Calculated properties

[GGA-PBEsol] α-Co2SiO4: computed band-gap energy = 0.0 eV
[r2SCAN+rVV10] fluorite-type LaH2: crystal cohesive energy = 3.72 eV/atom